DFT results

The complex formed by N at the O position and Si at the Al position (N(O)–Si(Al)) in theta-aluminium oxide (charge +1, spin 1/2, on the Al site with 4 O at a mean 1.77 Å and the O site with 3 Al at a mean 1.79 Å, about C1 symmetry, nucleus: O with 3 Al at 1.76 to 1.86 Å, 2.89 Å from the atom with the most spin) was studied in r²SCAN on HSE06 geometries (remark: in a test radical the isotropic part was over 25% off the all-electron value), where its isotropic ¹⁷O hyperfine constant A_iso equals -3.73 MHz and its A_dip(¹⁷O) (A∥ = A_iso + 2A_dip) equals -4.54 MHz.
The complex formed by F at the O position and N at the O position (F(O)–N(O)) in tetragonal germanium oxide (charge +1, spin 1/2, about C2v symmetry, nucleus: O with 3 Ge at 1.88 to 1.91 Å, 3.18 Å from the atom with the most spin, mean of 2 alike) was studied in r²SCAN on HSE06 geometries (remark: in a test radical the isotropic part was over 25% off the all-electron value), where its isotropic ¹⁷O hyperfine constant A_iso equals 0.52 MHz and its A_dip(¹⁷O) (A∥ = A_iso + 2A_dip) equals -0.74 MHz.
Within PBEsol on HSE06 geometries, Be on Ga's site next to interstitial H in beta-Ga2O3 in C2/m (charge +1, spin 1/2, on the Ga site with 4 O at a mean 1.84 Å, about C1 symmetry, nucleus: O with 1 Be at 1.73 Å and 2 Ga at 1.93 to 2.11 Å, with the most spin) is found to have an isotropic ¹⁷O hyperfine constant A_iso of -35.0 MHz, an A_dip(¹⁷O) (A∥ = A_iso + 2A_dip) of -82.1 MHz, a ¹⁷O NQCC of -5.14 MHz and a site spin magnetisation (Voronoi-cell integration) of 0.534 electrons.
The complex formed by Mg at the Si position and S at the O position (Mg(Si)–S(O)) in quartz (silicon(IV) oxide) in No. 154 (charge +1, spin 1/2, about C1 symmetry, nucleus: O with 2 Si at 1.61 to 1.64 Å, 3.01 Å from the atom with the most spin) was studied in PBEsol on HSE06 geometries (remark: this charge is never the stable one), where its isotropic ¹⁷O hyperfine constant A_iso equals -14.8 MHz, its A_dip(¹⁷O) (A∥ = A_iso + 2A_dip) equals -2.41 MHz, its ¹⁷O NQCC equals -5.49 MHz and its site spin magnetisation (Voronoi-cell integration) equals 0.018 electrons.
The complex formed by C at the O position and Ti at the Zr position (C(O)–Ti(Zr)) in m-zirconium oxide (charge -1, spin 1/2, on the O site with 4 Zr at a mean 2.21 Å, about C1 symmetry, nucleus: O with 3 Zr at 2.12 to 2.21 Å and 1 Ti at 2.32 Å, 2.57 Å from the atom with the most spin) was studied in DD-PBE0 on HSE06 geometries (remark: this charge is never the stable one), where its isotropic ¹⁷O hyperfine constant A_iso equals -22.2 MHz, its A_dip(¹⁷O) (A∥ = A_iso + 2A_dip) equals -9.63 MHz, its ¹⁷O NQCC equals -1.27 MHz and its site spin magnetisation (Voronoi-cell integration) equals 0.060 electrons.
Ga on Hf's site next to a vacancy of O in HfZrO4 in Pc (polar orthorhombic phase, Hf and Zr in alternate (001) planes, charge -2, spin 1/2, on the O site with 2 Hf and 1 Zr at a mean 2.11 Å, about C1 symmetry, nucleus: O with 2 Zr at 2.10 to 2.15 Å and 1 Hf at 2.14 Å, 4.08 Å from the atom with the most spin) was studied in r²SCAN on HSE06 geometries (remark: in a test radical the isotropic part was over 25% off the all-electron value), where its isotropic ¹⁷O hyperfine constant A_iso equals -14.9 MHz and its A_dip(¹⁷O) (A∥ = A_iso + 2A_dip) equals -1.92 MHz.
The complex formed by Al at the Y position and an O-site vacancy (Al(Y)–V(O)) in bixbyite yttrium(III) oxide (charge +1, spin 1/2, on the Y site with 6 O at a mean 2.28 Å, about C1 symmetry, nucleus: O with 1 Al at 1.87 Å and 3 Y at 2.37 to 2.53 Å, 2.37 Å from the atom with the most spin) was studied in DD-PBE0 on HSE06 geometries, where its isotropic ¹⁷O hyperfine constant A_iso equals -14.8 MHz, its A_dip(¹⁷O) (A∥ = A_iso + 2A_dip) equals -2.26 MHz, its ¹⁷O NQCC equals -2.61 MHz and its site spin magnetisation (Voronoi-cell integration) equals 0.040 electrons.
Co at the Ga position (Co(Ga)) in indium gallium zinc oxide in No. 10 (Ga and Zn ordered in rows, charge -1, spin 3/2, about Cs symmetry, nucleus: O with 2 Zn at 1.94 Å, 1 Co at 2.00 Å and 1 Ga at 2.01 Å, 2.0 Å from the atom with the most spin) was studied in HSE06, where its isotropic ¹⁷O hyperfine constant A_iso equals -12.8 MHz, its A_dip(¹⁷O) (A∥ = A_iso + 2A_dip) equals -2.44 MHz, its ¹⁷O NQCC equals 0.73 MHz, its asymmetry parameter η equals 0.45, its site spin magnetisation (Voronoi-cell integration) equals 0.054 electrons and its net s-electron spin within the atom's projector augmented-wave sphere equals 0.004 electrons.
Hg at the Hf position (Hg(Hf)) in monoclinic hafnium dioxide in No. 14 (charge -1, spin 1/2, about C1 symmetry, nucleus: O with 2 Hf at 2.06 to 2.08 Å and 1 Hg at 2.21 Å, with the most spin) was studied in DD-PBE0 on HSE06 geometries, where its isotropic ¹⁷O hyperfine constant A_iso equals -49.0 MHz, its A_dip(¹⁷O) (A∥ = A_iso + 2A_dip) equals -59.1 MHz, its ¹⁷O NQCC equals -7.81 MHz and its site spin magnetisation (Voronoi-cell integration) equals 0.360 electrons.
Within HSE06, Zn at the La position (Zn(La)) in hexagonal lanthanum(III) oxide (charge 0, spin 1/2, about Cs symmetry, nucleus: O with 4 La at 2.38 to 2.46 Å, 2.97 Å from the atom with the most spin, mean of 2 alike) (remark: a lower, rearranged state exists) is found to have an isotropic ¹⁷O hyperfine constant A_iso of -2.33 MHz, an A_dip(¹⁷O) (A∥ = A_iso + 2A_dip) of -3.65 MHz, a ¹⁷O NQCC of -0.67 MHz, an asymmetry parameter η of 0.19, a site spin magnetisation (Voronoi-cell integration) of 0.019 electrons and a p-orbital spin population in the atom's PAW sphere of 0.018 electrons.
Within PBEsol on HSE06 geometries, the complex formed by N at the O position and P at the Si position (N(O)–P(Si)) in hafnium(IV) silicate in No. 141 (charge +1, spin 1/2, about Cs symmetry, nucleus: O with 1 P at 1.54 Å and 2 Hf at 2.21 to 2.36 Å, 2.66 Å from the atom with the most spin, mean of 2 alike) is found to have an isotropic ¹⁷O hyperfine constant A_iso of -1.50 MHz, an A_dip(¹⁷O) (A∥ = A_iso + 2A_dip) of -6.68 MHz, a ¹⁷O NQCC of -4.85 MHz and a site spin magnetisation (Voronoi-cell integration) of 0.037 electrons.
Within DD-PBE0 on HSE06 geometries, the complex formed by Mg at the In position and N at the O position (Mg(In)–N(O)) in bixbyite indium sesquioxide (charge +1, spin 1/2, on the In site with 6 O at a mean 2.19 Å, about C1 symmetry, nucleus: O with 1 Mg at 2.03 Å and 3 In at 2.13 to 2.23 Å, 3.16 Å from the atom with the most spin) is found to have an isotropic ¹⁷O hyperfine constant A_iso of -6.26 MHz, an A_dip(¹⁷O) (A∥ = A_iso + 2A_dip) of -3.41 MHz, a ¹⁷O NQCC of 3.43 MHz and a site spin magnetisation (Voronoi-cell integration) of 0.020 electrons.